{"formula": "[TaOF₃(OH)(H₂O)]⁻ + HF = [TaF₄(OH)₂]⁻ + H₂O (aqueous)", "xc": "PBE0-D3(BJ)/SMD//B3LYP-D4 with no outer waters", "remark": "not checked against measurements, and ωB97M-V/SMD's mean absolute error on binding constants is 8.1 log units", "decimal logarithm of the equilibrium constant K at 25 °C": 9.9}
{"formula": "gas-phase dissociative ionization e⁻ + MoCp(CO)3 → MoCp(CO)2⁺ + CO + 2 e⁻", "xc": "PBE0-D3(BJ)//ωB97X-D3(BJ)", "remark": "not checked against measurements; a ground state's spin is unsure", "thermodynamic threshold (T = 0 K) [eV]": 9.12}
{"formula": "gaseous TiCl3(OEt)", "case": "name: trichloro(ethoxo)titanium", "xc": "ωB97M-V//ωB97X-D3(BJ)", "anion energy change on optimisation from the neutral molecule's geometry [eV]": -0.72}
{"formula": "the gas-phase protolysis AlF3 + N2H4 → Al(NH2NH)F2 + HF", "xc": "collision-limit rate theory on PBE0-D3(BJ)//ωB97X-D3(BJ)", "remark": "the same calculation in ωB97M-V missed its lab check on rates; no saddle was found, and the real rate may be far lower; the pair may be trapped as a complex", "decadic logarithm of an upper limit on the reaction rate constant in cm³ per molecule per second at 100 °C in the high-pressure limit": -18.3, "decadic logarithm of an upper limit on the reaction rate constant in cm³ per molecule per second at 200 °C in the high-pressure limit": -16.4, "decadic logarithm of an upper limit on the reaction rate constant in cm³ per molecule per second at 300 °C in the high-pressure limit": -15.1, "decadic logarithm of an upper limit on the reaction rate constant in cm³ per molecule per second at 400 °C in the high-pressure limit": -14.2}
{"formula": "gaseous ZrBr2⁻", "case": "doublet, anion of: zirconium dibromide", "xc": "ωB97M-V//ωB97X-D3(BJ)", "remark": "a ground state's spin is unsure", "quartet–doublet electronic energy gap (E_Q − E_D) [eV]": 0.32}
{"formula": "Ta-doped InGaZnO₄ (R3m, 25% of Zn sites substituted, 3.1×10²¹ cm⁻³)", "case": "crystal with Ga and Zn in separate layers, periodic array of neutral dopants, at the undoped r2SCAN lattice, site symmetry m, no spin-orbit coupling", "xc": "HSE06 on r2SCAN geometries", "remark": "this method missed its lab check; another form is close in energy, and other methods may prefer it", "optical effective mass for E ∥ c (pure host, rigid bands, equal electron count) [m₀]": 1.05, "m*_opt ⊥ c (undoped host, rigid bands, same n) [m₀]": 0.673}
{"formula": "alpha-quartz O₂Si", "sg": "No. 154", "case": "V(Si)-V(O) pair, charge +1, spin 1/2, about C1 symmetry, nucleus: Si with 4 O at 1.57 to 1.90 Å, 1.9 Å from the atom with the most spin", "xc": "PBEsol on HSE06 geometries", "remark": "this charge is never the stable one", "site spin magnetisation (Voronoi-cell integration) [electrons]": -0.002}
{"formula": "gas-phase reaction Sr(dmap)2 → Sr(dmap) + dmap", "case": "dmap: 1-dimethylamino-2-propoxo", "xc": "a collision-limit estimate on ωB97M-V//PBE0-D3(BJ)", "remark": "not checked against measurements", "log10(k∞,max/s⁻¹) at 200 °C": -27.5, "log10(k∞,max/s⁻¹) at 300 °C": -18.9, "log10(k∞,max/s⁻¹) at 400 °C": -12.9}
{"formula": "Si(111) whose top-layer Si atoms each carry one F", "case": "etch step (*Si)2SiF2 → the surface without it + SiF2(g) (SiF2 leaving; once the site has reacted with 1 F2), 1.15 nm² cell", "xc": "HSE06-D3(BJ)//r2SCAN+rVV10", "remark": "r2SCAN+rVV10 missed its lab check on barriers; a lower path may exist; an adsorbed atom starts beneath the surface; other bonds change too", "reverse barrier from the adsorbed products [eV]": 0.08, "E_a,overall (largest rise from any state to a later one, incl. desorption) [eV]": 2.66}
{"formula": "tungsten at the coincidence-lattice interface of ruthenium (0001) with the nitrogen-terminated (111) face of TiN", "case": "substituting on the most open Ru site, one solute atom per 1.01 nm², matched at 16:13 surface cells, rotated by 13.9°, TiN strained by 0.3% and 0.3%", "xc": "r2SCAN meta-GGA", "remark": "not checked against measurements; an idealized interface, with no sites tried inside the TiN", "segregation energy ΔE_seg from a bulk Ru substitutional site (negative if bound) [eV]": -0.14}
{"formula": "freestanding Al₂O₃ thin film with (100) surfaces and 6 cation layers derived from the bulk θ structure (C2/m)", "case": "indexed on a 11.8 × 2.9 × 5.6 Å cell, bare", "xc": "one-shot HSE06 on r2SCAN+rVV10 orbitals and geometries", "remark": "not checked against measurements", "surface energy per unit area (mean of both faces) [J/m²]": 0.7, "energy relative to the bulk α (corundum, R-3c) phase [meV per cation]": 159.6, "energy of the crystal that it was cut from relative to the bulk α (corundum, R-3c) phase [meV per cation]": 45.1}
{"formula": "dissociation of adsorbed AlH₂I into AlHI* and H* on Al-terminated θ-CuAl₂(001)", "xc": "optB88-vdW//rev-vdW-DF2", "remark": "the same calculation in rev-vdW-DF2 missed its lab check", "activation energy from the adsorbed reactant [eV]": 0.35, "saddle-point energy with respect to the gaseous reactant [eV]": -1.54}
{"formula": "Sc(C₂H₅)Br₂(ads) → ScBr₂(ads) + C₂H₅(ads) on mixed-terminated (Al/Sc) Al₃Sc(111)", "xc": "optB88-vdW//rev-vdW-DF2", "remark": "this method puts whole depositions too far uphill", "energy change of the surface reaction, each species adsorbed on its own [eV]": 0.17}
{"formula": "N substituting for one Ti atom 2.8 Å beneath the Si/Ti-terminated (131) surface of C54 TiSi₂", "case": "axes a < b < c, N relaxes off the site", "xc": "r2SCAN+rVV10 on rescaled rev-vdW-DF2 geometries", "remark": "the same calculation in rev-vdW-DF2 missed its lab check on pure metals", "substitution energy of N for Ti (N referenced to gas-phase NH₃ minus 3/2 H₂, Ti to solid Ti) [eV]": 4.16, "energy of segregation from the corresponding site 4.6 Å deep to this site (negative if favorable) [eV]": -0.38}
{"formula": "gas-phase dissociative ionization e⁻ + InCl2(NEt2) → InCl2⁺ + NEt2 + 2 e⁻", "xc": "B2GP-PLYP-D3(BJ)//ωB97X-D3(BJ)", "remark": "not checked against measurements", "thermodynamic threshold (T = 0 K) [eV]": 10.57}
{"formula": "a-SiC:H (42 at.% H, Si₄₀C₄₄H₆₀)", "case": "one CO molecule", "xc": "rev-vdW-DF2 on r2SCAN+rVV10 geometries", "remark": "not checked against measurements; the glass is a bond-switching model; for the intact gas, which may also react with the glass", "dissolution energy at the most favourable site (referenced to the free gas, negative for binding, 5-cell median) [eV]": -0.03}
{"formula": "PdAl", "sg": "P213", "case": "(201) surface, outer planes as cut: Al/Al/Pd/Pd at depths of 0.0/0.3/0.5/0.7 Å", "xc": "r2SCAN+rVV10//rev-vdW-DF2", "remark": "not checked against measurements", "E_vac − E_F [eV]": 4.5}
{"formula": "the reaction SiF3CH3* → CH3* + SiF3* on Si-terminated MnP-type RhSi(011) (axes b < a < c)", "xc": "harmonic transition-state theory on RPBE//rev-vdW-DF2", "remark": "the reactant is unbound in this method, so this means little", "log10(k_f/s⁻¹) at 200 °C": -7.9, "log10(k_f/s⁻¹) at 300 °C": -4.5, "log10(k_f/s⁻¹) at 400 °C": -2.1}
{"formula": "amorphous ternary oxide containing indium and zinc in a mole ratio of 1 to 1", "case": "O atom (bonded to 2 In and 2 Zn; 3.37 Å from the defect) at interstitial H (charge -1; as H on metal; nearest metals Zn at 1.7 Å, In at 1.8 Å, In at 3.1 Å, Zn at 3.1 Å and In at 3.3 Å)", "xc": "HSE06 on r2SCAN geometries", "remark": "such values missed their lab check; a learned potential made the glass; usually not the lowest form at this charge; includes a lasting rearrangement of the glass; the sign means little, as η is near 1", "NQCC C_Q for ¹⁷O [MHz]": 3.35}
{"formula": "gaseous CHBr⁻", "case": "doublet, anion of: bromomethylene", "xc": "ωB97X-D3(BJ)", "harmonic vibrational wavenumber (mode 1 of 3, in increasing order) [cm-1]": 419, "harmonic vibrational wavenumber (mode 2 of 3, in increasing order) [cm-1]": 1088, "harmonic vibrational wavenumber (mode 3 of 3, in increasing order) [cm-1]": 2830}
{"formula": "reaction in water of the OH⁻ anion with the silicon nitride model compound Si(NH₂)F₂-N(SiH₃)₂ to break the Si–N bond", "case": "3 further explicit waters, etchant at 1 mol/L, associative path", "xc": "r2SCAN-D4/SMD//B3LYP-D4", "remark": "this method missed its lab check; the change with temperature is unreliable; ωB97M-V's Si-N barriers are far below those from measured etch rates", "log10 of the reaction rate per bond in 1/s from the Eyring equation at 80 °C with 1 M etchant": 4.4}
{"formula": "gas-phase reaction NbF4(OEt) → NbF4 + OEt", "xc": "a collision-limit estimate on CCSD(T)//PBE0-D3(BJ)", "remark": "not checked against measurements", "log10(k∞,max/s⁻¹) at 200 °C": -24.1, "log10(k∞,max/s⁻¹) at 300 °C": -16.5, "log10(k∞,max/s⁻¹) at 400 °C": -11.1}
{"formula": "monoclinic GaInO₄Zn", "sg": "No. 10", "case": "V(O)-Hf(In) pair, with its cations ordered, on the In site with 6 O neighbours at a mean 2.19 Å and the O site with 3 In + 1 Zn neighbours at a mean 2.12 Å, net spin 1 μB at charge +2 and 0 μB at charge +1, in a metastable form at charge +2", "xc": "HISS + one-dimensional multiphonon theory with HSE06 coupling", "remark": "one charge is never the lowest (negative U); the pair isn't bound at some charges; one vibration describes it poorly; near or past the s-wave limit, so it only shows fast capture; such values missed their lab check badly, and real capture can be far faster", "direct non-radiative multiphonon capture cross-section for electrons at 300 K, defect initially in charge state +2 [cm²]": 1.1e-11}
{"formula": "freestanding MoS₂ monolayer with adsorbed TiI₄", "case": "coverage 0.72 per nm², intact", "xc": "RPBE-D3//r2SCAN+rVV10", "remark": "not checked against measurements", "energy of adsorption, negative when adsorption is favorable [eV]": -0.69}
{"formula": "CuCl2(001)", "case": "reaction Cu* + N2H4(g) → Cu(N2H4)* at a top Cu atom (originally bonded to 4 Cl), 1.67 nm² cell", "xc": "RPBE//r2SCAN+rVV10", "remark": "not checked against measurements; a lower magnetic state may exist; a state may be metastable; its electronic state is in doubt", "reaction energy of the ligand's uptake [eV]": -0.02}
{"formula": "dissociative attachment process e + WCl₅(SH) → Cl⁻ + WCl₄(SH) in the gas phase", "xc": "ωB97M-V//ωB97X-D3(BJ)", "remark": "not checked against measurements; far from the other functionals", "thermodynamic threshold (T = 0 K) [eV]": -2.01}
{"formula": "dissociative attachment of a free electron to NiHI (gas phase, products NiH⁻ and I)", "xc": "ωB97M-V//ωB97X-D3(BJ)", "remark": "not checked against measurements; a ground state's spin is unsure", "thermodynamic threshold (T = 0 K) [eV]": 1.76}
{"formula": "1T-SnS₂ monolayer, free-standing, with one top-side S point vacancy and one In atom", "case": "where it lands from below", "xc": "r2SCAN+rVV10", "remark": "this method missed its lab check", "height above the mid-plane of the sheet [Å]": -3.67}
{"formula": "cubic AlRu", "sg": "No. 221", "case": "freestanding [100]-oriented nanowire, 0.48 nm in diameter,, 4 atoms per repeat, as Al2Ru2", "xc": "r2SCAN meta-GGA", "mean change in bond length after relaxation, relative to the as-cut structure [%]": -4.2, "largest center-to-center distance between atoms across the nanowire [Å]": 2.8}
{"formula": "P42/nmc-phase HfO₂ with 6.25% Sn cation substitution and uncompensated vacancies on 1.56% of the O sites", "case": "stress-free, one quasi-random Hf30Sn2O63 cell", "xc": "HSE06 on r2SCAN+rVV10 geometries", "remark": "the same calculation in r2SCAN+rVV10 missed its lab check; the tetragonal cell is distorted, and is tetragonal only on average", "total energy relative to the ferroelectric orthorhombic phase (Pca21) [meV per formula unit]": 43.4}
{"formula": "bond cleavage in Mo(NH)* yielding MoN* and H* on the Mo/N-terminated (001) facet of β-phase Mo₂N", "xc": "rev-vdW-DF2", "N-H bond length in the transition state (breaking bond) [Å]": 1.45, "ν_imag of the transition state (magnitude, slab frozen) [cm-1]": 1259, "net adsorbate charge at the transition state from Bader analysis [e]": -0.45, "zero-point vibrational energy correction to the forward reaction barrier [eV]": -0.14}
{"formula": "gaseous SnH(OH)2", "case": "name: hydridodihydroxotin", "xc": "binary-encounter-Bethe (BEB) theory on Hartree-Fock orbitals with an ωB97M-V threshold", "remark": "not checked against measurements", "electron-impact ionization rate constant (Maxwellian EEDF, T_e = 2 eV) [m³/s]": 2.2e-16, "electron-impact ionization rate constant (Maxwellian EEDF, T_e = 3 eV) [m³/s]": 1.6e-15, "electron-impact ionization rate constant (Maxwellian EEDF, T_e = 5 eV) [m³/s]": 9.7e-15, "electron-impact ionization rate constant (Maxwellian EEDF, T_e = 10 eV) [m³/s]": 5e-14}